At the HSE06 level, interstitial hydrogen near the HfSiO4/Si(001) heterointerface (7.9 Å into the Si from interface 2, the lower (001) face of Si against HfSiO4, bonded to 2 Si at charge +1, bonded to 1 Si at charge -1) (remark: one site in one model; this method missed its lab check) shows an isotropic Si-29 hyperfine coupling constant of the atom with the largest spin density, charge state 0 of -137.9 MHz. At the r²SCAN level, As incorporated on the Al sublattice (AsAl) in cubic ordered Ga0.75Al0.25P (P-43m) (an ordered alloy) shows a Bader charge of the As atom in charge state +2 of 0.28 e, a Bader charge of the As atom in charge state +1 of 0.34 e, a Bader charge of the As atom in charge state 0 of 0.38 e and a Bader charge of the As atom in charge state -1 of 0.13 e. At the r²SCAN on a learned potential's geometries level, an extra N atom in amorphous Ru80P20 (mean over cells) (remark: a learned potential made the glass) shows an average hop length on the easiest percolating route of 1.3 angstrom. At the DLPNO-CCSD(T)/CBS//B3LYP-D4 plus ωB97M-V/SMD solvation level, the aqueous reaction SiF2NH(SiH2NH) (ring cluster model of silicon nitride) + HF with Si–N cleavage at SiF2-NH (3 further explicit waters, etchant at 1 mol/L, associative path) (remark: this method missed its lab check; in ωB97M-V/SMD it lies below a neighboring minimum, so is no barrier from that side) shows a Gibbs free energy of TS2 (2 H transfers) relative to the separated reactants at 25 °C of 24.3 kJ mol⁻¹ and a G(TS3, Si-N breaking) − ΣG(isolated reactants) at 25 °C of -75.9 kJ mol⁻¹. According to HSE06, the Si self-interstitial (Si_i) in 3C-silicon carbide (F-43m) (net spin 1 μB at charge +3 and 2 μB at charge +2) (remark: the spin is unsure; depends on the cell's size; such values missed their lab check) has an E_rel (q = +3, from the q = +2 geometry) of 0.13 eV, a Huang–Rhys factor in charge state +3, starting from the geometry of charge state +2 of 1.5, an effective phonon energy at charge +3, +3/+2 configuration coordinate of 62 meV, an E_rel (q = +2, from the q = +3 geometry) of 0.12 eV, a Huang–Rhys factor in charge state +2, starting from the geometry of charge state +3 of 1.4 and an effective phonon energy at charge +2, +3/+2 configuration coordinate of 56 meV. At the HSE06 level, the O self-interstitial (O_i) in cubic magnesium oxide (Fm-3m) (net spin 1 μB at charge -1 and 0 μB at charge -2) (remark: one charge is never the lowest (negative U)) shows a mass-weighted structural difference ΔQ = (Σ mi ΔR_i²)^½ between charge states -1 and -2 of 4.98 amu^½ Å and a maximum displacement of any atom between the q = -1 and q = -2 geometries of 0.87 angstrom. At the r²SCAN with semicore states level, a Zn atom (bonded to 4 O at 1.89 to 2.21 Å) in a-Ga-Zn-O (cation ratio Ga:Zn = 1:1) (defect-free, quenched sample 4) (remark: such values missed their lab check; a learned potential made the glass) shows a QCC C_Q for Zn-67 of -35.6 MHz. At the r²SCAN-D4//ωB97X-D3(BJ) level, the gas-phase protolysis Rh(EtCp)(CO)2 + CH3SH → Rh(CH3S)(CO)2 + EtCpH (EtCpH: 1-ethylcyclopentadiene) (remark: the same calculation in ωB97M-V missed its lab check on transition metals' reaction enthalpies) shows an enthalpy of reaction at 298 K of 101.5 kJ mol⁻¹.